DFT results

film of In2Si2O7(110) [C2/m] on MoO3(100) [Pnma] / r2SCAN+rVV10 / interfacial work of separation: 0.313 J m-2 / shortest nearest-neighbor distance across the interface: 2.53 Å / dipole-induced potential shift at the interface: 0.497 eV
film of TaAs(103) [I4_1md] on Al2O3(100) [C2/m] / r2SCAN+rVV10 / shortest nearest-neighbor distance across the interface: 3.00 Å / dipole-induced potential shift at the interface: 0.157 eV
K2HgO2(001) [I4/mmm] on a ZnSe(110) [F-43m] substrate / r2SCAN+rVV10 with HSE06 band edges / VBO (K2HgO2 relative to ZnSe): 1.83 eV / CBO (K2HgO2 relative to ZnSe): 2.77 eV
SrO(100) [Fm-3m] on a ZnAl2Te4(100) [I-4] substrate / r2SCAN+rVV10 with HSE06 band edges / VBO (SrO relative to ZnAl2Te4): -0.351 eV / CBO (SrO relative to ZnAl2Te4): 2.23 eV